DFT results

When Mn<sub>3</sub>Ti<sub>2</sub>Si (space group R-3m, rhombohedral) is calculated with r²SCAN, the lowest zone-center optical phonon frequency is 185 1/cm and the frequency of the highest optical mode at q = 0 neglecting LO–TO splitting is 484 1/cm.